Computed values

At the PBEsol on rescaled r²SCAN geometries level, S interstitial migration in W (wolfram) (space group #223) (remark: not checked against measurements) shows a migration barrier for diffusion in three dimensions (without zero-point energy) of 0.87 eV and a migration barrier for diffusion in three dimensions (with zero-point energy from r2SCAN) of 0.84 eV.
According to r²SCAN+rVV10 on rescaled r²SCAN geometries, B interstitial migration in NbSi₂ (niobium disilicide) (space group #180) (remark: not checked against measurements) has a migration barrier for diffusion in three dimensions (without zero-point energy) of 2.50 eV and a migration barrier for diffusion in three dimensions (with zero-point energy from r2SCAN) of 2.48 eV.
According to PBEsol on rescaled r²SCAN geometries, F interstitial migration in VSi₂ (vanadium disilicide) (space group #180) (remark: not checked against measurements; reaching this path from the most stable site may cost more) has a migration barrier for diffusion in three dimensions (without zero-point energy) of 0.54 eV and a migration barrier for diffusion in three dimensions (with zero-point energy from r2SCAN) of 0.52 eV.
According to PBEsol on rescaled r²SCAN geometries, F interstitial migration in ZrC (zirconium(IV) carbide) (space group #225) (stable configuration: substitutional F on the C sublattice plus the ejected C atom) (remark: not checked against measurements; reaching this path from the most stable site may cost more) has a migration barrier for diffusion in three dimensions (without zero-point energy) of 3.35 eV and a migration barrier for diffusion in three dimensions (with zero-point energy from r2SCAN) of 3.37 eV.
According to PBEsol on rescaled r²SCAN geometries, O interstitial migration in V₂N (divanadium nitride) (space group #162) (remark: not checked against measurements) has a migration barrier for diffusion in three dimensions (without zero-point energy) of 2.73 eV and a migration barrier for diffusion in three dimensions (with zero-point energy from r2SCAN) of 2.72 eV.
At the r²SCAN+rVV10 on rescaled r²SCAN geometries level, S interstitial migration in TaC (tantalum(IV) carbide) (space group #225) (stable configuration: substitutional S on the C sublattice plus the ejected C atom) (remark: not checked against measurements; the small cell strains the interstitial, raising its energy; the small cell strains the saddle, raising its energy) shows a migration barrier for diffusion in three dimensions (without zero-point energy) of 3.05 eV and a migration barrier for diffusion in three dimensions (with zero-point energy from r2SCAN) of 3.04 eV.